DFT results

KSmGeSe4 [P21]; r²SCAN+rVV10 and r²SCAN (remark: signs depend on the cell's orientation); piezoelectric coefficient e14: 0.01 C/m2; piezoelectric coefficient e16: -0.04 C/m2; piezoelectric coefficient e21: 0.11 C/m2; piezoelectric coefficient e22: 0.29 C/m2; piezoelectric coefficient e23: -0.08 C/m2; piezoelectric coefficient e25: 0.01 C/m2